When a substitutional gallium impurity at the nickel site in Mn-Pd-Ni-Au compound MnPdNiAu in I-4m2 (1 out of 8) is calculated with PBEsol (remark: doubtful: a reported test of magnetic order or of stability may not show what is said of it), the net μ_spin per cell is 0.070 Bohr magnetons. We ran PBEsol on a neutral missing germanium atom (site 1 of 2) in ordered Sn0.25Ge0.75O2 in P2/m (supercell size: 48 atoms) (remark: doubtful: the moment doesn't fit the electron count, so bands are partly filled on this k-mesh) and found that its net μ_spin per cell is 3.705 Bohr magnetons and its maximum local spin moment is 0.470 Bohr magnetons. When a substitutional arsenic impurity at the tellurium site (5-fold site) in francium telluride (Fr2Te3) in Cc (1 out of 18) is calculated with r²SCAN, the net μ_spin per cell is 1 Bohr magnetons and the maximum local spin moment is 0.264 Bohr magnetons. We ran PBEsol on a neutral missing strontium atom (site 1 of 2) in strontium titanium tin oxide (Sr3Ti2SnO9) in P-3m1 (supercell size: 30 atoms) (remark: doubtful: the moment doesn't fit the electron count, so bands are partly filled on this k-mesh) and found that its net μ_spin per cell is 1.007 Bohr magnetons and its maximum local spin moment is 0.210 Bohr magnetons.